Computed values

According to HSE, Pd5PtAs in P4/mmm, no. 123 has a mean density of states in a window of roughly ±0.4 eV centred on EF of 0.435 states/eV per atom.
At the HSE level, the (110) surface plane of MoWSi2 in P4mm, no. 99 (11.2 Å film) shows a work function φ of 4.6 eV.
At the GGA-PBEsol level, the (110) surface plane of W4Nb in C2/m, no. 12 (8.5 Å film) shows a surface energy γ of 3.8 J m⁻².
According to GGA-PBEsol, a neutral Ga vacancy (site 1 of 2) in SrPd2Ga in R-3m (48-atom cell) has a mean density of states in a window of roughly ±0.4 eV centred on EF of 0.399 states/eV per atom.